First-principles data

trigonal Ga2AlN3 [P3m1] by DFT (PBE) → lattice constant a 3.188 Å, lattice constant c 15.52 Å